Calculated properties

With DFT (PBEsol), we obtain for the In2Cs2As2O (0 1 0) surface (space group C2/m) (10.8 Å film) an ionization energy of 3.87 eV.
With r2SCAN meta-GGA, we obtain for a neutral Fe interstitial in FeMn2S4 (space group Cm) (28-atom cell) a density of states within about 0.4 eV of the Fermi level of 0.446 states/eV per atom, a spin polarisation near the Fermi level of -4.70 %, a net spin moment of the cell of 4.666 μB and a largest spin moment on one atom of 3.989 μB.
With r2SCAN meta-GGA, we obtain for Mo10Nb3TiTa2 (space group Amm2) a density of 10.51 g/cm³, a mean distance to the nearest neighbour of 2.752 Å, a lattice constant a of 6.387 Å, a lattice constant b of 6.382 Å, a lattice constant c of 12.78 Å and a mean distance from Nb to its 8 nearest neighbours of 2.774 Å.
Calculations on the (001) surface of YScN2 (space group I41/amd) (11.6 Å film) with MS2 yield a calculated band gap of 0.38 eV.
With PBEsol+DMFT, we obtain for an isolated sheet of VMo2Se6 (space group Cm) (1 layer) a largest lasting moment of a d shell in the paramagnet of 0.592 μB, a largest instantaneous moment of a d shell of 1.885 μB and a mass enhancement of the quasiparticles of 1.520.
Calculations on V_{F}⁰ in MnFrF3 (space group Pm-3m) (30-atom cell) with HSE06 hybrid DFT yield a calculated widest gap near the Fermi level of 3.080 eV, a calculated gap between filled and empty levels of 1.067 eV, a net spin moment of the cell of 1 μB and a largest spin moment on one atom of 4.488 μB.
With PET-OMat-S (machine-learned potential), we obtain for Br_{S} (site 3 of 4) in NbHf3S8 (space group P-3m1) (1 in 24) (remark: doubtful: it includes the strain energy of another functional's geometry) a substitution energy of 0.13 eV.
With HSE06 hybrid DFT, we obtain for Al18Ni3TiTa2 (space group C2) a volume of 15.0 Å³ per atom.
Calculations on a neutral Mg interstitial in MgAg3Ga3 (space group R-3) (28-atom cell) with HSE12s yield a density of states within about 0.4 eV of the Fermi level of 0.212 states/eV per atom.
With HSE06 hybrid DFT, we obtain for the AuPd3Fe2 (1 1 0) surface (space group P4/mmm) (7.7 Å film) (remark: doubtful: it includes the strain energy of another functional's geometry) a surface energy of 1.38 J/m².
With TPSS, we obtain for I_{Te} (next to 1 Cd and 3 Mg) in Cd3Mg3S4Te2 (space group P3m1) (1 in 8) (remark: doubtful: the moment doesn't fit the electron count, so bands are partly filled on this k-mesh) a calculated gap between filled and empty levels of 0.000 eV.
Calculations on PtZrSe2Te2 (space group P-3m1) with r2SCAN+D3(BJ) yield a density of states within about 0.4 eV of the Fermi level of 0.291 states/eV per atom.
Calculations on a sheet of VSiTe (space group P4/nmm) (1 layer) with rMS-RPBEl (remark: doubtful: it includes the strain energy of another functional's geometry) yield a formation energy of -0.33 eV per atom.
With HSE06 hybrid DFT, we obtain for V_{Te}⁰ in Lu2Te3 (lutetium(III) telluride) (space group R-3) (30-atom cell) a calculated widest gap near the Fermi level of 0.851 eV and a calculated gap between filled and empty levels of 0.621 eV.
Calculations on LiBr (lithium bromide) (space group F-43m) with DD-RSH-CAM yield a calculated widest gap near the Fermi level of 8.155 eV and a calculated gap between filled and empty levels of 8.155 eV. In the lab, LiBr (rock salt, Fm-3m) shows a band gap of 7.6 eV (mostly low-temperature values).
Calculations on the Al5As2Sb3 (11-20) surface (space group R3m) (6.3 Å film) with HSE06 hybrid DFT yield a calculated band gap of 0.66 eV.
With vdW-DF-C09, we obtain for the (10-10) surface plane of RuB (ruthenium monoboride) (space group P63/mmc) (4.9 Å film) (remark: doubtful: it includes the strain energy of another functional's geometry) a surface energy of 2.87 J/m².
With r2SCAN meta-GGA, we obtain for CsCdCl2Br (space group P4/mmm) a lattice constant a of 5.276 Å and a lattice constant c of 5.518 Å.
With HSE06 hybrid DFT, we obtain for Cu4Zn4Al (space group I4/mmm) a calculated band gap of 0.00 eV.
With DFT (PBEsol), we obtain for the γ-Rh2SrAs2 (1 0 0) surface (4.0 Å film) a work function of 4.54 eV.
With r2SCAN meta-GGA, we obtain for Au_{Cu} in Cu2AgCo9 (space group C2/m) (1 in 8) a density of states within about 0.4 eV of the Fermi level of 0.807 states/eV per atom, a spin polarisation near the Fermi level of -67.40 %, a net spin moment of the cell of 68.75 μB and a largest spin moment on one atom of 2.028 μB.
With r2SCAN meta-GGA, we obtain for In_{Pd} (site 2 of 3) in Pd4Zr3 (space group R-3) (1 in 16) a substitution energy of 0.85 eV.
With HISS, we obtain for the Al4InP2As3 (0 1 0) surface (space group Cm) (4.0 Å film) an electron affinity of 3.47 eV.
Calculations on Ge_{Al} (site 1 of 6) in Al12Nb3Ta (space group P2/m) (1 in 24) with HSE06 hybrid DFT yield a density of states within about 0.4 eV of the Fermi level of 0.148 states/eV per atom.
Calculations on GaInFe16 (space group C2/m) with HISS yield a magnetic moment of 2.47 μB per atom.
Calculations on VCr2Pd (space group Ama2) with SevenNet-l3i5 (machine-learned potential) yield a formation energy of -0.03 eV per atom.
Calculations on V_{Se}⁰ (site 2 of 5) in GaIn7Te3Se5 (space group P3m1) (48-atom cell, from the pure elements) with rVV10 yield a formation energy of 2.29 eV.
With DFT-LDA, we obtain for the (010) surface of Ge3SSeTe (space group Cm) (7.9 Å film) (remark: doubtful: it includes the strain energy of another functional's geometry) a surface energy of 0.40 J/m².
Calculations on Al3MnY3SiGe (space group P-6) with SevenNet-0 (machine-learned potential) yield a volume of 19.5 Å³ per atom.
With HSE06 hybrid DFT, we obtain for the GaAg3Pd4 (1 0 0) surface (space group I4/mmm) (6.2 Å film) (remark: doubtful: it includes the strain energy of another functional's geometry) a surface energy of 1.08 J/m².
With DFT (PBEsol), we obtain for H_{i}⁰ in Co6NbTi (space group Fm-3m) (32-atom cell, from the pure elements) (remark: doubtful: the cells may be in different spin or electronic states, so their differences needn't come from the stated change) a formation energy of -0.56 eV.
Calculations on the VWO4 (0 1 0) surface (space group Pmn21) (9.4 Å film) with r2SCAN+rVV10 (remark: doubtful: it includes the strain energy of another functional's geometry) yield a surface energy of 1.42 J/m².